Task: estimate the LAK + Landauer transport result for the Σ3 (55-1)/(117)[1-10] asymmetric tilt grain boundary in fcc Cu (remark: the same calculation in r2SCAN missed its lab check).
Answer: specific resistance (resistance × area) 0.108 fΩ m², mean electron reflection probability for incidence from the (55-1) grain 12.6 %, mean electron reflection probability for incidence from the (117) grain 9.27 % and Landauer conductance per unit area 1.017 ×10¹⁵ S/m²

Task: estimate the PBEsol + Landauer transport result for the (11-29) symmetric tilt grain boundary about the [1-100] axis in hcp Ru (remark: the same calculation in r2SCAN missed its lab check).
Answer: specific resistance (resistance × area) 0.694 fΩ m², R̄ 54.7 % and Landauer conductance per unit area 0.7882 ×10¹⁵ S/m²

Q: What does LAK + Landauer transport give for the MoSi2(110)/C/MoSi2(110) contact (C11b leads, 11.3 C atoms/nm²) (bottom layer named first, in-plane close-packed directions parallel) (remark: the same calculation in r2SCAN missed its lab check on sharp joins of pure metals; an idealized interface; sensitive to the cell, as the crystal has few channels; a lower structure may exist)?
A: The specific resistance (resistance × area) is 9.77 fΩ m², the R̄ is 50.5 % and the Landauer conductance per unit area is 0.05162 ×10¹⁵ S/m².

Task: estimate the r²SCAN + Landauer transport result for the (10-15) twin boundary in WC-type TaN (remark: this method missed its lab check on pure metals' clean boundaries; sensitive to the cell, as the crystal has few channels; may not be converged).
Answer: specific resistance (resistance × area) 76.8 fΩ m², R̄ 64.8 % and Landauer conductance per unit area 0.008439 ×10¹⁵ S/m²

Q: What does PBEsol + Landauer transport give for the Σ21 (111) twist grain boundary in fcc Au (remark: the same calculation in r2SCAN missed its lab check)?
A: The specific resistance (resistance × area) is 0.149 fΩ m², the R̄ is 11.1 % and the Landauer conductance per unit area is 0.7467 ×10¹⁵ S/m².

Task: estimate the PBEsol + Landauer transport result for the (211) twin boundary in C11b WSi2 (remark: the same calculation in r2SCAN missed its lab check on pure metals' clean boundaries; sensitive to the cell, as the crystal has few channels).
Answer: specific resistance (resistance × area) 11.6 fΩ m², R̄ 62.6 % and Landauer conductance per unit area 0.05400 ×10¹⁵ S/m²

Q: What does r²SCAN + Landauer transport give for the asymmetric 22.6° grain boundary (13 -11 3)/(7 13 -9) (Σ13) in fluorite NiSi2 (remark: this method missed its lab check on pure metals' clean boundaries; a form of nearly equal energy has another resistance)?
A: The specific resistance (resistance × area) is 2.84 fΩ m², the mean electron reflection probability for incidence from the (13 -11 3) grain is 60.8 %, the mean electron reflection probability for incidence from the (7 13 -9) grain is 61.5 % and the Landauer conductance per unit area is 0.2157 ×10¹⁵ S/m².

Task: estimate the r²SCAN + Landauer transport result for O at 14.3 atoms per nm² sandwiched by CsCl-type RhAl(110) on either side (bottom layer named first, in-plane close-packed directions parallel) (remark: this method missed its lab check on sharp joins of pure metals; an idealized interface).
Answer: specific resistance (resistance × area) 7.94 fΩ m², R̄ 76.7 % and Landauer conductance per unit area 0.09653 ×10¹⁵ S/m²

Q: What does LAK + Landauer transport give for the fcc Ir(111)/TiN(111)/fcc Ir(111) junction with 15 atomic layers of N-terminated rock-salt TiN (bottom-up layer order, 16:13:16 surface meshes in the common cell, largest strain 0.5%, in-plane misorientation of close-packed rows 14° between layers 1 and 2 and 14° between layers 2 and 3, twinned electrodes) (remark: the same calculation in r2SCAN missed its lab check on sharp joins of pure metals; an idealized interface; a lower structure may exist)?
A: The specific resistance (resistance × area) is 2.87 fΩ m², the R̄ is 84.1 % and the Landauer conductance per unit area is 0.2934 ×10¹⁵ S/m².

Q: What does PBEsol + Landauer transport give for the (31-42) twin boundary in hcp Re (remark: the same calculation in r2SCAN missed its lab check)?
A: The specific resistance (resistance × area) is 1.61 fΩ m², the R̄ is 65.6 % and the Landauer conductance per unit area is 0.4076 ×10¹⁵ S/m².

Q: What does PBEsol + Landauer transport give for CsCl-structure NiAl(110) / 11-plane Ta-terminated rock-salt TaN(111) / CsCl-structure NiAl(110) (stack listed bottom to top, 8:11:8 surface unit cells, maximum strain 2.4%, twist between close-packed rows of successive crystals 8° then 8°) (remark: the same calculation in r2SCAN missed its lab check on sharp joins of pure metals; an idealized interface; a layer is distorted or partly rebuilt; a lower structure may exist)?
A: The specific resistance (resistance × area) is 3.01 fΩ m², the R̄ is 75.6 % and the Landauer conductance per unit area is 0.2514 ×10¹⁵ S/m².

Q: What does PBEsol + Landauer transport give for the Σ65 (970)[001] symmetric tilt grain boundary in bcc Mo (remark: the same calculation in r2SCAN missed its lab check)?
A: The specific resistance (resistance × area) is 0.530 fΩ m², the R̄ is 39.2 % and the Landauer conductance per unit area is 0.7388 ×10¹⁵ S/m².

Q: What does LAK + Landauer transport give for the Ru(0001)/Ru2Al3(110) junction between hcp Ru and Os2Al3-type Ru2Al3 (lower crystal first, 15:3 ratio of surface cells, max. strain 1.8%, 25° between close-packed directions of adjacent crystals) (remark: the same calculation in r2SCAN missed its lab check on sharp joins of pure metals; an idealized interface)?
A: The specific resistance (resistance × area) is 1.99 fΩ m², the ⟨R⟩ for electrons impinging from the bottom Ru lead is 82.0 %, the R̄ (incident from the upper Ru2Al3) is 40.3 % and the Landauer conductance per unit area is 0.3068 ×10¹⁵ S/m².

Task: estimate the PBEsol + Landauer transport result for the Σ13(320) symmetric tilt boundary about [001] in face-centered cubic rhodium (remark: the same calculation in r2SCAN missed its lab check).
Answer: specific resistance (resistance × area) 0.249 fΩ m², R̄ 36.7 % and Landauer conductance per unit area 1.474 ×10¹⁵ S/m²

Task: estimate the LAK + Landauer transport result for the bcc Mo(110) / D513 Ni2Al3(11-20) junction (lower crystal first, 9:2 ratio of surface cells, max. strain 1.9%, 12° between close-packed directions of adjacent crystals) (remark: the same calculation in r2SCAN missed its lab check on sharp joins of pure metals; an idealized interface).
Answer: specific resistance (resistance × area) 2.28 fΩ m², ⟨R⟩ for electrons impinging from the bottom Mo lead 74.5 %, R̄ (incident from the upper Ni2Al3) 51.1 % and Landauer conductance per unit area 0.2757 ×10¹⁵ S/m²

Q: What does PBEsol + Landauer transport give for the asymmetric 48.9° grain boundary (1 -4 0)/(-10 -2 7) (Σ51) in fcc Ir (remark: the same calculation in r2SCAN missed its lab check; a form of nearly equal energy has another resistance)?
A: The specific resistance (resistance × area) is 0.685 fΩ m², the mean electron reflection probability for incidence from the (1 -4 0) grain is 58.4 %, the mean electron reflection probability for incidence from the (-10 -2 7) grain is 58.2 % and the Landauer conductance per unit area is 0.8520 ×10¹⁵ S/m².